DFT results

Formula & Symmetry & System & Theory & Result \\
\hline
A15 SnMo$_3$ & - & biaxially strained by -1% in the (001) plane & DFT-HSE06 & density of electronic states g(E) within roughly 0.2 eV on either side of the Fermi level 0.468 states/eV per atom; strain energy per atom 5.249 meV atom⁻¹; half-trace of the in-plane stress tensor (compression negative) -5.193 GPa \\
PtB3 & P-6m2 & - & DFT (LDA) & density of electronic states g(E) within roughly 0.2 eV on either side of the Fermi level 0.291 states/eV per atom; avg. Fermi velocity v$_F$ 5.950 10⁵ m/s \\
PbCdSnS3 & P3m1 & -1.5% biaxial strain in the (0001) plane & DFT-HSE06 & lattice parameter a 4.011 angstrom; unit-cell parameter c 10.08 angstrom; ρ 6.322 g/cm^3; mean nearest-neighbour (NN) spacing 2.825 angstrom; minimum first-shell coordination distance d$_{min}$ of S 2.738 angstrom; longest S–neighbour distance in the first coordination sphere 2.967 angstrom \\
ordered Sn$_{0.5}$Si$_{0.5}$O$_2$ & Cmmm, orthorhombic & P = 5 GPa & evGW@r2SCAN & calculated bandgap energy 5.69 eV \\